| Compound | Symmetry | Functional | Result |
|---|---|---|---|
| NaZn4P3 | R-3m | DFT-r2SCAN | EFG V<sub>zz</sub> (Na) -0.24 ×10²¹ V/m²; EFG asymmetry parameter η at the Na site 0.00; Na quadrupolar coupling magnitude 0.607 MHz; maximum sodium nuclear quadrupole resonance (NQR) frequency 0.304 MHz |
| tetragonal ScNi<sub>2</sub>Ga<sub>2</sub> | I4/mmm, tetragonal | DFT-r2SCAN | electron occupation of the 3d subshell per scandium atom 1.7; centroid of the occupied Sc 3d PDOS (E<sub>F</sub> = 0) -2.01 eV; electron occupation of the 3d subshell per nickel atom 8.9; centroid of the occupied Ni 3d PDOS (E<sub>F</sub> = 0) -2.10 eV; electron occupation of the 4s subshell per gallium atom 1.2; centroid of the occupied Ga 4s PDOS (E<sub>F</sub> = 0) -7.03 eV |
| rhombohedral Bi<sub>2</sub>PoSe<sub>2</sub> | R3m, rhombohedral | r2SCAN+rVV10 | hole effective mass in the ab plane 0.28 m0; hole effective mass along the c axis 0.40 m0 |
| tetragonal YbRuIrSi<sub>2</sub> | I-4m2, tetragonal | DFT-r2SCAN | real relative permittivity (n² − k²) at 633 nm 3.5; ε″(633 nm) 16 |
| Cl1 Fr5 I4 | Immm | r2SCAN+rVV10 | nearest-neighbour Fr–Cl distance 3.58 Å; nearest-neighbour Fr–I distance 3.86 Å |
| CaPt2Ga2 | P4/nmm | DFT-r2SCAN | ħω_p 4.14 eV; r.m.s. Fermi speed 5.36 ×10⁵ m/s; electrical resistivity times electron MFP 16.2 ×10⁻¹⁶ Ω m²; minimum unscreened plasma frequency 3.33 eV; maximum plasma frequency 4.49 eV; ρλ along the most favorable axis 13.6 ×10⁻¹⁶ Ω m² |
| FeSb(PO4)2 | P21/m | r2SCAN+U+rVV10 shifted to the HSE06 gap | refractive index extrapolated to infinite wavelength 1.91; electronic dielectric constant 3.64; n(589 nm) 1.99; Δn (long-wavelength limit) 0.136; refractive-index anisotropy at 589 nm 0.182; Abbe value 12 |
| ScHf4Zr3N8 | R-3m | DFT-r2SCAN | elastic stiffness constant C<sub>11</sub> 476 GPa; elastic stiffness constant C<sub>12</sub> 145 GPa; elastic stiffness constant C<sub>13</sub> 173 GPa; elastic stiffness constant C<sub>33</sub> 439 GPa; elastic stiffness constant C<sub>44</sub> 194 GPa; elastic stiffness constant C<sub>14</sub> -39.5 GPa |